Computed values

According to HSE, the (110) surface of Cu2HgSiSeS3 (Cm) (ending in half a plane of Hg over Se, from the bulk band edges) has a conduction band minimum below the vacuum level of 4.09 eV.

According to HSE, the (001) face of CrBr<sub>2</sub> (chromium(II) bromide) (C2/m) (terminated by Br over Cr, from the bulk band edges) has an IP of 6.64 eV.